DFT results

Compound & Symmetry & System & Theory & Remark & Result \\
\hline
Sr-Ru-Ir-Ga compound SrRuIr$_{2}$Ga$_{4}$ & R$\bar{3}$m & Ca$_\text{Sr}$ center, site fraction 1/4 & r2SCAN+SOC & - & density of states N(E) averaged over approximately E$_{F}$ ± 0.4 eV 0.355 states/eV per atom \\
Ti4C3Bi & P63/mmc & - & r2SCAN+SOC & - & density of states N(E) averaged over approximately E$_{F}$ ± 0.4 eV 0.469 states/eV per atom \\
Nb-V-W compound NbVW$_{2}$ & F$\bar{4}$3m & neutral Nb$_\text{W}$ center (next to 4 V and 4 W), 32-site supercell & LAK & - & density of states N(E) averaged over approximately E$_{F}$ ± 0.4 eV 0.906 states/eV per atom \\
YAsTe & P4/nmm & neutral Y vacancy, 48-atom cell & PBEsol & doubtful: the cells may differ in a second way, such as a distortion that only some of them made, so their differences needn't come from the stated change & density of states N(E) averaged over approximately E$_{F}$ ± 0.4 eV 0.385 states/eV per atom \\
barium scandium zirconium oxide Ba$_{2}$ScZrO$_{6}$ & Fm$\bar{3}$m & Mo$_\text{Zr}$ center, site fraction 1/4 & r2SCAN+rVV10 & doubtful & density of states N(E) averaged over approximately E$_{F}$ ± 0.4 eV 0.512 states/eV per atom \\
delta-Pd$_{2}$Al$_{3}$ & - & Rh$_\text{Al}$ center (6-fold site), site fraction 1/27 & HISS & - & density of states N(E) averaged over approximately E$_{F}$ ± 0.4 eV 0.248 states/eV per atom \\
Sr-Zn-Ga compound Sr$_{3}$Zn$_{8}$Ga$_{3}$ & C2/m & neutral V$_\text{Ga}$ center (4-fold site), 28-site supercell & WC & - & density of states N(E) averaged over approximately E$_{F}$ ± 0.4 eV 0.430 states/eV per atom \\
La-Rh-Zn compound La$_{2}$RhZn$_{3}$ & Pmm2 & Pd$_\text{Rh}$ center, site fraction 1/4 & r2SCAN+rVV10 & - & density of states N(E) averaged over approximately E$_{F}$ ± 0.4 eV 0.704 states/eV per atom \\
titanium aluminum tantalum carbide TiAlTa$_{2}$C$_{4}$ & P2/m & neutral V$_\text{Ta}$ center (site 2 of 2), 32-site supercell & r²SCAN & - & density of states N(E) averaged over approximately E$_{F}$ ± 0.4 eV 0.213 states/eV per atom \\
MgTiIrRh & F-43m & Pt substituting for Rh, 1 in 8 & r2SCAN+SOC & - & density of states N(E) averaged over approximately E$_{F}$ ± 0.4 eV 0.384 states/eV per atom \\
orthorhombic lanthanum titanium trioxide & Pnma & F$_\text{O}$ center (5-fold site), x_F = 4.17% & r2SCAN+SOC & - & density of states N(E) averaged over approximately E$_{F}$ ± 0.4 eV 0.498 states/eV per atom \\
Ba-Mg-Ag-Zn compound Ba$_{2}$MgAg$_{3}$Zn$_{4}$ & C222 & Ga$_\text{Zn}$ center (site 1 of 3), site fraction 1/12 & SOGGA & - & density of states N(E) averaged over approximately E$_{F}$ ± 0.4 eV 0.579 states/eV per atom \\
Zr-Ta compound ZrTa$_{4}$ & I4/m & Nb$_\text{Ta}$ center, site fraction 1/20 & PBEsol & - & density of states N(E) averaged over approximately E$_{F}$ ± 0.4 eV 1.346 states/eV per atom \\
Nb-V compound Nb$_{5}$V & C2/m & Hf$_\text{Nb}$ center (site 3 of 3), site fraction 1/20 & PBEsol & - & density of states N(E) averaged over approximately E$_{F}$ ± 0.4 eV 1.433 states/eV per atom \\
Nb3Ir & Pm-3n & Bi substituting for Ir, 1 in 8 & HSE12 & - & density of states N(E) averaged over approximately E$_{F}$ ± 0.4 eV 0.547 states/eV per atom \\
Co-Fe compound CoFe & P$\bar{3}$m1 & Mn$_\text{Co}$ center (site 2 of 3), site fraction 1/18 & r2SCAN+rVV10 & - & density of states N(E) averaged over approximately E$_{F}$ ± 0.4 eV 0.422 states/eV per atom; spin polarization P close to the Fermi level -42.19 %; net spin magnetic moment per cell 85.88 Bohr magnetons; maximum spin magnetic moment on a single atom 3.362 Bohr magnetons \\
Mg3La3Ir2Au & P31m & neutral Mg-on-Ir antisite, 27-atom cell & PBEsol & - & density of states N(E) averaged over approximately E$_{F}$ ± 0.4 eV 0.692 states/eV per atom \\
niobium tin sulfide Nb$_{3}$SnS$_{8}$ & Cm & - & MS-PBEl & doubtful: the average over energy may be far from the value at the Fermi level itself, and can even change the other way & density of states N(E) averaged over approximately E$_{F}$ ± 0.4 eV 0.589 states/eV per atom \\
iridium indium oxide IrIn$_{8}$O$_{8}$ & I4/mmm & neutral V$_\text{O}$ center, 34-site supercell & r²SCAN & - & density of states N(E) averaged over approximately E$_{F}$ ± 0.4 eV 0.129 states/eV per atom; net spin magnetic moment per cell 0.000 Bohr magnetons; maximum spin magnetic moment on a single atom 0.000 Bohr magnetons \\
La2Ni3GaGe4 & P-4m2 & - & HSE06 & - & density of states N(E) averaged over approximately E$_{F}$ ± 0.4 eV 0.321 states/eV per atom \\
Y4CuZn2Ga & R-3m & Hg substituting for Zn, 1 in 8 & r2SCAN+SOC & - & density of states N(E) averaged over approximately E$_{F}$ ± 0.4 eV 0.721 states/eV per atom \\
Hf-V-Rh compound Hf$_{2}$V$_{3}$Rh & R$\bar{3}$m & neutral antisite vanadium on the rhodium sublattice, 24-site supercell & MS0 & - & density of states N(E) averaged over approximately E$_{F}$ ± 0.4 eV 1.140 states/eV per atom \\
magnesium tin indium sulfide MgSnIn$_{4}$S$_{8}$ & R3m & Tl$_\text{In}$ center (4-fold site), site fraction 1/8 & r²SCAN & - & density of states N(E) averaged over approximately E$_{F}$ ± 0.4 eV 0.094 states/eV per atom \\
Ba$_{7}$BiSb$_{2}$O$_{2}$ & I4/mmm & neutral V$_\text{O}$ center, 24-site supercell & HSE06 & - & density of states N(E) averaged over approximately E$_{F}$ ± 0.4 eV 0.565 states/eV per atom \\
Ir-Sn compound IrSn & P$\bar{3}$m1 & Y$_\text{Ir}$ center, site fraction 1/18 & optB88-vdW & - & density of states N(E) averaged over approximately E$_{F}$ ± 0.4 eV 0.442 states/eV per atom \\
β-NbPt$_{3}$ & - & Ag$_\text{Nb}$ center (site 2 of 2), site fraction 1/8 & r2SCAN+SOC & - & density of states N(E) averaged over approximately E$_{F}$ ± 0.4 eV 0.598 states/eV per atom \\
Mg4Pt5Al & P4/mmm & neutral Mg-on-Al antisite, 40-atom cell & r2SCAN+D3(BJ) & - & density of states N(E) averaged over approximately E$_{F}$ ± 0.4 eV 0.223 states/eV per atom \\
D019 MoCo3 & P63/mmc & Re substituting for Mo, 16.7% Re & r²SCAN & - & density of states N(E) averaged over approximately E$_{F}$ ± 0.4 eV 0.752 states/eV per atom; spin polarization P close to the Fermi level 4.81 %; net spin magnetic moment per cell 11.58 Bohr magnetons; maximum spin magnetic moment on a single atom 0.898 Bohr magnetons \\
Y-Sc-Cu compound YScCu & P4/nmm & neutral Cu$_\text{Sc}$ center, 24-site supercell & r2SCAN+SOC & - & density of states N(E) averaged over approximately E$_{F}$ ± 0.4 eV 1.044 states/eV per atom \\
Y$_{6}$SbP$_{2}$S$_{3}$ & P$\bar{1}$ & C$_\text{S}$ center (site 2 of 2), site fraction 1/9 & PBEsol & - & density of states N(E) averaged over approximately E$_{F}$ ± 0.4 eV 0.276 states/eV per atom \\
Sr3CaAl8 & P3m1 & Pb substituting for Al (site 1 of 4), 1 in 24 & r2SCAN+SOC & - & density of states N(E) averaged over approximately E$_{F}$ ± 0.4 eV 0.459 states/eV per atom \\
Ba$_{2}$Sc$_{2}$Sb$_{2}$P & I4/mmm & neutral P$_\text{Sb}$ center, 35-site supercell & PBEsol & - & density of states N(E) averaged over approximately E$_{F}$ ± 0.4 eV 0.765 states/eV per atom \\